Calculated properties

Cu3Fe4O12Tm [Im-3, cubic], neutral H interstitial, 40-atom cell by GGA-PBEsol -> N(E) within ~0.4 eV of E_F 0.784 states/eV per atom, degree of spin polarisation around E_F -48.60 %, highest spin moment of any atom 1.695 μ_B